Computed values

When monoclinic CaNi₂B₂ (C2/c, monoclinic) is calculated with DFT (r2SCAN), the electronic DOS in a window of about ±0.2 eV centered on the Fermi energy is 0.235 states/eV per atom.